First-principles data

Crystal	Case	Method	Remark	Result
P in place of one Si atom 2.8 Å below the Si/Ti-terminated C54-TiSi2(131) surface	axes a < b < c	rev-vdW-DF2	-	P z-coordinate relative to the top atoms of the clean slab (positive towards vacuum) -2.79 Å; displacement Δr of P from its nominal lattice site 0.04 Å; r(P–nearest Si) 2.50 Å; r(P–nearest Ti) 2.50 Å; P Bader charge -1.08 e; maximum atomic displacement d_max in the host 0.08 Å
Si27C18O45H54 supercell representing low-k OSG (SiCOH) with 2 terminal methyls per 3 Si	reaction Si-O + HF → Si-F + H-O of one molecule with one Si-O bond, at one 1.63 Å bond picked as typical, with the attacked Si bonded to 3 O and 1 C, and the leaving O to 2 Si at an angle of 145° to the bond, before the molecule comes	r2SCAN+rVV10	the glass is a bond-switching model	net atomic charge on the attacked Si (Bader) 3.15 e; net atomic charge of the leaving O from Bader analysis -1.64 e
Cl-terminated Ge(111)	reaction SiH2Cl2(g) + Cl* → H* + SiHCl3(g) (exchange with a surface group; the two bonds swap partners) at a surface Ge atom, cell cross-section 1.25 nm² parallel to the surface	HSE06-D3(BJ)//r2SCAN+rVV10 with a CCSD(T) cluster correction	not checked against measurements	adsorption energy before reaction (negative if bound) -0.29 eV; ΔE_rxn from the separated reactants to the separated products -0.32 eV; reaction energy to the adsorbed product state, referenced to the separated reactants, before desorption -0.69 eV; E_des of the gaseous product 0.37 eV
bare, unpassivated (100) TiN	O atom (bonded to C, and to Ti of the surface) of intact adsorbed CF3COOH, coverage 0.86 × 10¹⁴ cm⁻²	r2SCAN+rVV10	at best metastable, as a reacted form is lower	O–C bond length 1.32 Å; bond length between adsorbate O and surface Ti 2.03 Å; z − z(top heavy atom of the adsorbate-free surface) 1.9 Å
m-ZrO2 (P21/c) with Si on 6.25% of cation sites, arranged so the dopants fill neighbouring cation planes in turn, the planes normal to the polar phase's b axis	Zr30Si2O64 supercell, cell shape and volume relaxed to zero stress	r2SCAN+rVV10	not checked against measurements; the monoclinic phase is strongly distorted	ε_∞ (mean) 4.77
gaseous ZrCl(NMe2)2	name: chlorobis(dimethylamido)zirconium	binary-encounter-Bethe (BEB) theory on Hartree-Fock orbitals with an ωB97M-V threshold	not checked against measurements; Hartree-Fock's electronic state may differ from DFT's	peak total electron-impact ionisation cross-section 23.1 Å²; E(σ_max) for electron-impact ionization 74 eV
amorphous TiO2 with 4.1 OH per nm²	reaction [C6H6N]* + HfCl4 → Cl* + [C6H6N]HfCl3* at a full inhibitor layer of aniline (bound by aniline + OH* → C6H6N* + H2O; 2.7 per nm²), 1.46 nm² cell, gas at 10 Pa	transition-state theory on r2SCAN+rVV10	not checked against measurements; from a constrained structure, not a true saddle; one patch of a glass that a learned potential made; the top lies beyond the product, and no barrier on the way was located; with estimated vibrations	log10 of the frequency factor for reaction of the adsorbed molecule in s⁻¹ at 250 °C 13.1
zinc–iodine neutral-atom pair in isolation	lowest state found, V(r)/(Z_1Z_2e²/4πε_0r)	scalar-relativistic r2SCAN	not checked against measurements	φ(r = 0.3 Å) 0.126; φ(r = 0.35 Å) 0.0988; φ(r = 0.4 Å) 0.0795; φ(r = 0.45 Å) 0.0633; φ(r = 0.5 Å) 0.0502; φ(r = 0.6 Å) 0.0332